Simulation summary

short-circuited W(110)/Pca2_1-Hf0.5Zr0.5O2(001)/W(110) heterostructure, 8 cation planes thick, ordered alloy, bcc W strained to fit the film, abrupt single-domain model, polarization counted from cubic fluorite, with La in place of all the outermost cations and 1/2 O removed for each outermost cation at its top interface, polarized toward the top interface, at the interface that the polarization points toward
functional: r2SCAN+rVV10
remark: not checked against measurements; the film reconstructed here
surface density of contacts between the film's O and the electrode's W: 3.8 per nm²
closest O(film)···W(electrode) contact: 1.98 Å
average contact length d_avg from oxygen in the film to tungsten in the electrode: 2.01 Å
surface density of contacts between the film's La and the electrode's W: 37.9 per nm²
closest La(film)···W(electrode) contact: 3.13 Å
average contact length d_avg from lanthanum in the film to tungsten in the electrode: 3.75 Å

single adatom of Cu on the Ta(110) substrate capped with one pseudomorphic Nb layer
functional: transition-state theory on RPBE with r2SCAN+rVV10's prefactor
remark: not checked against measurements; the added element's arrangement is assumed
hopping rate per path in the easiest direction at 25 °C: 8.7e+07 s⁻¹
hopping rate per path in the easiest direction at 100 °C: 5.8e+08 s⁻¹
hopping rate per path in the easiest direction at 250 °C: 5.1e+09 s⁻¹
hopping rate per path in the easiest direction at 400 °C: 1.7e+10 s⁻¹

amorphous Ga-Zn-O with Ga:Zn = 1:1, O atom (neighbours Ga at 1.90 Å (which has 4 O), Ga at 1.92 Å (4 O), Ga at 2.12 Å (4 O), Zn at 2.38 Å (5 O); 1.84 Å from the defect) at an O vacancy (charge +1; the missing O was bonded to 1 Ga and 2 Zn; nearest metals Ga at 1.6 Å, Zn at 1.6 Å, Zn at 2.5 Å, Ga at 3.3 Å and Ga at 3.3 Å)
functional: r²SCAN
remark: not checked against measurements; a learned potential made the glass; this form is never the stable one in HSE06
¹⁷O Fermi contact term: -98.0 MHz
principal ¹⁷O hyperfine coupling constant of smallest magnitude: -83.0 MHz
¹⁷O hyperfine coupling A_yy (intermediate-magnitude principal value): -83.0 MHz
¹⁷O hyperfine principal value (largest in magnitude): -128 MHz

Pt_4 on clean α-Al2O3(0001), lowest-energy isomer identified, without surface reaction
functional: rev-vdW-DF2
remark: the same calculation in r2SCAN+rVV10 missed its lab check; the program warned about an electronic state; the flat form isn't level
E_b = (E_slab + n E_atom − E_cluster/slab)/n: 4.07 eV

amorphous In-Ga-Zn-O (In:Ga:Zn = 1:3:6), O atom (bonded to 1 In, 1 Ga and 2 Zn; 3.83 Å from the defect) at an O vacancy (charge 0; the missing O was bonded to 1 In, 2 Ga and 1 Zn; nearest metals Ga at 1.7 Å, Ga at 1.7 Å, Zn at 1.8 Å, In at 2.7 Å and Ga at 3.2 Å)
functional: r²SCAN
remark: such values missed their lab check; a learned potential made the glass
¹⁷O NMR quadrupolar coupling parameter C_Q: -3.19 MHz
asymmetry parameter of the nuclear quadrupole interaction: 0.79

ZrAl3 in I4/mmm, (103) surface, outer planes as cut: Al/Zr/Al/Al at depths of 0.0/0.5/0.8/1.2 Å, axes: 4.0 × 4.0 × 17.3 Å
functional: optB88-vdW//rev-vdW-DF2
remark: not checked against measurements
surface energy γ (at mid-range chemical potentials): 1.87 J/m^2

aqueous GeH(GeH3)2–H + H2O reaction (Ge–H cleavage, germanium cluster model), microsolvated by 2 additional waters, in pure water, direct adduct-free channel
functional: LC-ωPBE-D3(BJ)/SMD//B3LYP-D4
remark: this method missed its lab check; the change with temperature is unreliable; ωB97M-V's barriers for Ge and SiGe are far above those from measured etch rates
decadic logarithm of the Eyring–Polanyi rate per bond in s⁻¹ at 80 °C in neat water: -20.6
decadic logarithm of the Eyring–Polanyi rate per bond in s⁻¹ at 160 °C in neat water: -15.9

elementary step SiHCl2* + * → SiCl2* + H* on Ir(111)
functional: r2SCAN+rVV10//rev-vdW-DF2
remark: not checked against measurements
reaction energy with each species adsorbed separately: -1.04 eV

amorphous In-Zn-O with In:Zn = 1:2, Zn atom (with a share of the trapped electrons; neighbours O at 1.96, 2.06 and 2.07 Å; nearest metal In at 2.62 Å; 2.63 Å from the defect) at interstitial H (charge -1; as a hydroxyl; nearest metals Zn at 2.3 Å, Zn at 2.6 Å, Zn at 2.6 Å, Zn at 2.6 Å and Zn at 2.7 Å)
functional: r²SCAN
remark: such values missed their lab check; a learned potential made the glass; it may ionize in a larger cell; metals trap two of the electrons, and in HSE06 such forms are almost never as stable as charge +1
nuclear quadrupole coupling constant C_Q of ⁶⁷Zn: 22.9 MHz
asymmetry parameter of the nuclear quadrupole interaction: 0.50

α-quartz SiO2 in P3221, no. 154, S–N complex (S_{O}–N_{O}), charge +1, atom: Si with 3 O at 1.59 to 1.61 Å and 1 S at 2.29 Å, 2.3 Å from the defect
functional: r²SCAN
ground-state q_Bader(Si): 3.09 e
Δq_Bader(Si) relative to the pristine bulk: -0.14 e

gaseous [LiBr]2, name: lithium bromide dimer
functional: ωB97M-V//ωB97X-D3(BJ)
cation relaxation energy (E_relaxed − E_neutral geometry): -1.06 eV
energy change of the anion on optimisation from the neutral geometry to a rearranged minimum: -0.04 eV

gaseous Hf(NMe2)3, name: tris(dimethylamido)hafnium
functional: ωB97X-D3(BJ)
Hf Hirshfeld charge: 0.48 e
Hirshfeld charge per dimethylamido ligand: -0.16 e
Hirshfeld spin population ρ_spin(Hf): 0.91
Hirshfeld (stockholder) spin population of each dimethylamido moiety: 0.03

amorphous Ga-Zn-O with Ga:Zn = 2:1, Ga atom (neighbours O at 1.81, 1.83 and 1.84 Å; nearest metal Ga at 2.88 Å; 1.81 Å from the defect) at an O vacancy (charge +1; the missing O was bonded to 2 Ga and 1 Zn; nearest metals Ga at 1.4 Å, Ga at 1.8 Å, Zn at 2.6 Å, Ga at 3.5 Å and Zn at 3.6 Å)
functional: HSE06 on r2SCAN geometries
remark: a learned potential made the glass; this form is never the stable one in HSE06
spin-up minus spin-down s-electron count in the atomic PAW sphere: 0.050 electrons
p-orbital spin population in the atom's PAW sphere: 0.080 electrons
d-projected spin population within the atomic PAW sphere: 0.016 electrons

amorphous form of In2O3, O atom (bonded to 3 In; 2.54 Å from the defect) at an O vacancy holding two H (charge +2; as one H on metal and a hydroxyl; the missing O was bonded to 4 In; nearest metals In at 2.1 Å, In at 2.5 Å, In at 2.8 Å, In at 2.9 Å and In at 3.5 Å)
functional: HSE06 on r2SCAN geometries
remark: such values missed their lab check; a learned potential made the glass
¹⁷O NMR quadrupolar coupling parameter C_Q: 4.52 MHz

ZnInGaO4 in R3m, no. 160, In-site Fe (Fe_{In}), RTA at 300 K, ordered configuration, 1×10²⁰ cm⁻³ defects in the +2 charge state with 3 unpaired electrons each, without scattering by free carriers
functional: HSE06 (partly with r2SCAN force constants) + T-matrix and Boltzmann transport
remark: the same calculation in r2SCAN missed its lab check on dopants that give free carriers; the defect's scattering is probably a little low; leaves out scattering by the defect's spin or reorientation; the change in the bonds probably reaches beyond the atoms calculated; the real, disordered material conducts heat much less well
phonon frequency at 50% thermal conductivity accumulation: 1.5 THz
phonon mean free path at 50% cumulative thermal conductivity: 240 nm

gaseous SiF3(Me-amd)⁺, doublet, cation of: (N,N'-dimethylacetamidinato)trifluorosilane
functional: ωB97X-D3(BJ)
F-Si-N bond angle (min.): 88 deg
largest fluorine–silicon–nitrogen bond angle: 158 deg
θ(N–Si–N): 64 deg

amorphous silicon oxycarbide with 9% C and no H (modelled as Si42C10O64), reaction Si-C + H2O → Si-OH + H-C of one molecule with one Si-C bond, at one 1.87 Å bond picked as typical, with the attacked Si bonded to 2 O and 2 C, and the leaving C to 4 Si at angles of 101°, 105° and 127° to the bond
functional: r2SCAN+rVV10
remark: barely checked against measurements; the glass is a bond-switching model; probably about 0.2 eV too low, to judge by coupled cluster on molecules
TS energy (relative to the isolated molecule and bare glass): 2.26 eV
ΔE‡ relative to the molecule's lowest minimum beside the bond: 2.26 eV

aqueous conversion of [In(C4H4NO2)(H2O)5]²⁺ (octahedral, singlet, ligand bound by 1 amide N) to [In(C4H4NO2)(H2O)6]²⁺ (pentagonal bipyramidal, singlet, ligand bound by 1 amide N), balanced by liquid water; ligand, in any protonation state: succinimidate
functional: ωB97M-V/SMD//B3LYP-D4 with 12 explicit outer waters and a learned potential's vibrations
remark: not checked against measurements; unsure by about 10 kJ/mol
standard free energy change ΔG° at 25 °C: 32.0 kJ/mol

subsurface interstitial B under the ferromagnetic Co(0001) surface, 2.1 B atoms/nm², most stable site 2.15 to 4.3 Å deep
functional: rev-vdW-DF2
remark: this method missed its lab check on pure metals
E_abs(B) vs. BH3(g) − 3/2 H2(g) (exothermic if < 0): -0.36 eV
E − E(B on surface): 0.08 eV

dissociation of MoCl(CO)3⁻ into Mo(CO)3 and Cl⁻ in the gas phase
functional: ωB97M-V//ωB97X-D3(BJ)
remark: not checked against measurements
fragmentation energy at 0 K: 3.41 eV

4H-SiC, Si-site Mn (Mn_{Si}), at the k site of Si, total magnetic moment 3 μ_B for q = 0 and 4 μ_B for q = -1
functional: HSE06
configuration coordinate displacement ΔQ for the 0/-1 transition: 0.68 amu^½ Å
peak atomic displacement for the 0/-1 charge-state pair: 0.09 Å

interstitial O near the a-HfO2/a-InGaZnO4 interface, d = 3.9 Å from interface 1 into a-HfO2, first shell: 3 Hf / 1 O (charge +2), 3 Hf (charge -2)
functional: HSE06
remark: one site in one model; includes a wider rearrangement of the stack; the defect moves or rebonds away from this site; not converged with the cell's size; its depth differs with its charge; this method missed its lab check
effective Hubbard correlation energy U of the defect at charge -1: -1.76 eV

ordered Ga0.125Al0.875N in Cm, no. 8, Ga-site Ta (Ta_{Ga}), ordered phase of the alloy
functional: HSE06
d_min(Ta–N), q = +2: 1.93 Å
off-center displacement of Ta (charge state +2): 0.05 Å
d_min(Ta–N), q = +1: 1.96 Å
off-center displacement of Ta (charge state +1): 0.17 Å
d_min(Ta–N), q = 0: 2.04 Å
off-center displacement of Ta (charge state 0): 0.30 Å

K3Au5Pb in Imma, no. 74, crystal structure from r2SCAN, cell edges a, c, b in order of increasing length
functional: r2SCAN + SOC + Boltzmann transport with a constant mean free path
remark: the same calculation in r2SCAN missed its lab check; so anisotropic that a polycrystal's value can lie far from the mean
295 K Hall concentration (unsigned, from the mean Hall coefficient): 0.162 ×10²² cm⁻³
Hall mobility μ_H at 295 K per nanometer of mean free path: 7.09 cm²/(V s)